When tetragonal Ag$_5$(AsO$_4$)Se (space group P4/nmm, no. 129) is calculated with DFT-r2SCAN, the elastic constant C$_{11}$ is 83.9 GPa, the elastic constant C$_{12}$ is 51.1 GPa, the elastic constant C$_{13}$ is 55.7 GPa, the elastic constant C$_{33}$ is 90.5 GPa, the elastic constant C$_{44}$ is 21.8 GPa and the elastic constant C$_{66}$ is 27.1 GPa.
We ran DFT-r2SCAN on orthorhombic LaPd$_4$Au (space group Cmmm, no. 65) and found that its elastic constant C$_{44}$ is 36.8 GPa, its elastic constant C$_{55}$ is 48.5 GPa and its elastic constant C$_{66}$ is 43.6 GPa.